Simulation summary

gaseous Cu(acac)(C2H4), name: (acetylacetonato)(ethylene)copper / ωB97X-D3(BJ) / Hirshfeld charge on the Cu atom 0.46 e / Hirshfeld charge on the acetylacetonato ligand -0.42 e / Hirshfeld charge on the ethylene ligand -0.03 e
gaseous Cu(O2CH)2⁻, singlet, rearranged, anion of: bis(formato)copper / ωB97X-D3(BJ) / Hirshfeld charge on the Cu atom 0.32 e
gaseous CuFCl⁻, singlet, anion of: chlorofluorocopper / ωB97X-D3(BJ) / Hirshfeld charge on the Cu atom 0.11 e / Hirshfeld charge on the F atom -0.54 e / Hirshfeld charge on the Cl atom -0.56 e
gaseous Cu(acac)(NH3)⁻, doublet, in loosely held pieces, anion of: (acetylacetonato)(ammine)copper / ωB97X-D3(BJ) (remark: the ion is at best metastable) / Hirshfeld charge on the Cu atom -0.28 e / Hirshfeld spin population on the Cu atom 0.89
gaseous Cu(O2CH)⁻, doublet, rearranged, anion of: (formato)copper / ωB97X-D3(BJ) / Hirshfeld charge on the Cu atom -0.29 e / Hirshfeld spin population on the Cu atom 0.94
gaseous CuF(NH2), name: amidofluorocopper / ωB97X-D3(BJ) / Hirshfeld charge on the Cu atom 0.52 e / Hirshfeld charge on the F atom -0.45 e / Hirshfeld charge on the amido ligand -0.07 e / Hirshfeld spin population on the Cu atom 0.45 / Hirshfeld spin population on the F atom 0.05 / Hirshfeld spin population on the amido ligand 0.50
gaseous Cu(OH)(dmap), name: (1-dimethylamino-2-propoxo)(hydroxo)copper / ωB97X-D3(BJ) / Hirshfeld charge on the Cu atom 0.60 e / Hirshfeld charge on the hydroxo ligand -0.41 e / Hirshfeld charge on the 1-dimethylamino-2-propoxo ligand -0.19 e / Hirshfeld spin population on the Cu atom 0.69 / Hirshfeld spin population on the hydroxo ligand 0.09 / Hirshfeld spin population on the 1-dimethylamino-2-propoxo ligand 0.22
gaseous Cu(CO), name: carbonylcopper / ωB97X-D3(BJ) / Hirshfeld charge on the Cu atom 0.06 e / Hirshfeld charge on the carbonyl ligand -0.06 e / Hirshfeld spin population on the Cu atom 0.79 / Hirshfeld spin population on the carbonyl ligand 0.21
gaseous Cu(PMe3)⁻, singlet, in loosely held pieces, anion of: (trimethylphosphine)copper / ωB97X-D3(BJ) / Hirshfeld charge on the Cu atom -0.82 e
gaseous Cu(acac), name: (acetylacetonato)copper / ωB97X-D3(BJ) / Hirshfeld charge on the Cu atom 0.41 e / Hirshfeld charge on the acetylacetonato ligand -0.41 e